PBEsol run on KIrS2 (R3m) finished: ΔH_f = -0.77 eV/atom